HfZrO₄ in Pc, Agᵢ, chemically ordered alloy, most stable configuration on the diffusion path by GGA-PBEsol (remark: a rival form or path lies close; not checked against measurements) -> relaxation volume of the defect with charge +2, electron chemical potential at the VBM 16.6 Å³, relaxation volume at charge +2, Fermi level at the bottom of the conduction band 21.1 Å³
Cl atom transfer from adsorbed MoOCl₄ to the Si-terminated Mo₅Si₃(110) surface, leaving MoOCl₃* by rev-vdW-DF2 (remark: this method puts whole depositions too far uphill; a bond is so stretched that an adsorbate may be little more than its pieces) -> reaction energy relative to isolated adsorbed species, without coadsorbate interactions -1.19 eV
reaction Rh(C2H4)2(acac)(g) + 19/4 O2(g) → Rh(s) + 2 C2H4(g) + 3 CO2(g) + 2 CO(g) + 7/2 H2O(g), acac: acetylacetonate by rev-vdW-DF2 (remark: this method missed its lab check, putting depositions too far uphill) -> ZPE-uncorrected reaction energy (electronic energies only) -16.97 eV, Gibbs free energy of reaction at 200 °C and 1 bar partial pressure of each gas -20.51 eV, Gibbs free energy of reaction at 300 °C and 1 bar partial pressure of each gas -21.21 eV, Gibbs free energy of reaction at 400 °C and 1 bar partial pressure of each gas -21.90 eV
1,2,4-triazole adsorbed on TiN(111), with a full layer of O in the places of the next N, 1.08 intact molecules per nm² by r2SCAN+rVV10 (remark: not checked against measurements; an idealized termination; a bond of the surface opens) -> adsorption energy E_ads (negative = exothermic) -0.79 eV
dissociation of [RuO₃(OH)(H₂O)]⁻ into [RuO₃(OH)₂]²⁻ and H⁺ in water by LC-ωPBE-D3(BJ)/SMD//B3LYP-D4 with no outer waters and a literature proton hydration energy (remark: the same calculation in ωB97M-V/SMD missed its lab check; the method's mean absolute error on like measurements is 4.1 log units) -> −log₁₀ K_a (T = 25 °C) 12.6
two-atom system of uncharged As and Lu in free space, lowest state found, referenced to the free atoms by scalar-relativistic CCSD(T) (remark: not checked against measurements) -> interaction energy at a separation of 2 Å -0.468 eV, interaction energy at a separation of 2.2 Å -2.177 eV
clean W(110), inhibitor layer of butyl(dimethylamino)dimethylsilane (bound by SiMe2(nBu)(NMe2) → SiC8H20N* + ½ H2), 1.48 nm² surface unit cell, packing density 0.7 molecules/nm² by r2SCAN+rVV10 -> mean d_Si-W at the adsorbate-surface interface 3.17 Å, mean d_C-W at the adsorbate-surface interface 2.37 Å, mean d_N-W at the adsorbate-surface interface 2.37 Å, mean q_B of the largest adsorbed fragment of each molecule -0.66 e, μ_cell(inhibited) − μ_cell(uninhibited), positive for the positive end outward 0.96 e Å
adsorbed NH₂ on Mo(110) with preadsorbed Br at 6.2 atoms/nm², in-plane cell area 1.12 nm² by rev-vdW-DF2 -> d_min(N–Mo), adsorbate N to surface Mo 2.14 Å, longest N-H bond length in the adsorbate 1.03 Å
gaseous SF3Br, name: bromotrifluorosulfur by ωB97X-D3(BJ) -> shortest S–F bond length (central atom to ligand) 1.569 Å, longest center-to-ligand S–F distance 1.668 Å, sulfur–bromine distance 2.178 Å, smallest ∠(Br–S–F) 89 °, largest Br–S–F bond angle 104 °, smallest angle between two S–F bonds at the same S atom 87 °
SrTiO₃(001) (tetragonal phase, TiO₂ termination, no adsorbates), etch step HBr(g) → Br (on 1 Ti) + H (on 1 O) (HBr splitting its H-Br bond, starting over Ti and O), surface area of 1.21 nm² per cell by r2SCAN+rVV10 (remark: not checked against measurements; no saddle was found) -> activation energy referenced to the starting configuration of the path 0.00 eV
reaction Ru(C2H5)Cp(CO)2* → RuCp(CO)2* + C2H5* on Ru(0001) precovered with 5.0 O per nm², in-plane cell area 1.59 nm² by harmonic transition-state theory on optB88-vdW//rev-vdW-DF2 (remark: the same calculation in rev-vdW-DF2 missed its lab check on clean surfaces' barriers; may be too fast, as any rise to the separated fragments isn't counted) -> decadic logarithm of the forward rate coefficient in s⁻¹ at 200 °C 5.1, decadic logarithm of the forward rate coefficient in s⁻¹ at 300 °C 6.4, decadic logarithm of the forward rate coefficient in s⁻¹ at 400 °C 7.4, log10 γ (reaction probability per gas-phase collision with the surface, no blocking by the layer, 300 °C) 0.0
cyclo[CH2CH2CH2CH2CHCH] adsorbed on Si-terminated C54-TiSi2(111) by detailed balance with unit sticking on rev-vdW-DF2 (remark: this method missed its lab check on binding energies) -> log10 k_des (s⁻¹) at 200 °C 9.5, log10 k_des (s⁻¹) at 300 °C 11.0, log10 k_des (s⁻¹) at 400 °C 12.0
antipolar orthorhombic Pbca Hf₀.₅Zr₀.₅O₂ with a gadolinium cation fraction of 6.25% and a compensating oxygen-vacancy concentration of 1.56% of O sites, on a (111) polar-phase template at -3% epitaxial strain, in its own energetically favored orientation, one Hf₁₅Zr₁₅Gd₂O₆₃ quasirandom configuration by r2SCAN+rVV10 -> effective CN of O 3.4, mean bond distance of O to its bonded neighbours 2.121 Å
TiO₂/SiO₂ superlattice (rutile phase, (001) stacking), C2/m phase, 5/1 cation-layer periodicity, no external stress by HSE06 on r2SCAN+rVV10 geometries (remark: not checked against measurements) -> calculated electronic band gap 3.34 eV
amorphous SiO₂ surface with OH at an areal density of 4.1 nm⁻², Al atom (bonded to 3 C, and to O of the surface) of intact adsorbed AlMe3, adsorption density 0.69 nm⁻² by r2SCAN+rVV10 (remark: one small patch, and a learned potential made the glass; the surface is metastable, as it has a lower form; at best metastable, as a reacted form is lower) -> d_min(Al–C) 1.96 Å, maximum Al–C bond length 2.01 Å, d(Al–O_surf) 1.99 Å, vertical offset Δz from the highest non-H atom of the pre-adsorption surface 1.8 Å
amorphous mixed oxide of indium, gallium and zinc in the atomic proportions 3:2:1, O atom (bonded to 1 In, 1 Ga and 2 Zn; 3.61 Å from the defect) at interstitial H (charge -1; as H on metal; nearest metals Zn at 1.8 Å, In at 1.9 Å, Ga at 2.9 Å, Zn at 3.1 Å and In at 3.1 Å) by HSE06 on r2SCAN geometries (remark: such values missed their lab check; a learned potential made the glass; usually not the lowest form at this charge) -> C_Q (e²qQ/h) of ¹⁷O -2.15 MHz